B-decorated Σ17 [001](530) symmetric tilt GB of bcc-Mo, number of solute atoms per unit GB area = 1.15 nm⁻² | DFT (r2SCAN) (remark: this method missed its lab check) | most negative segregation energy among the sites, from the most stable site in bulk Mo (negative = attractive) -3.23 eV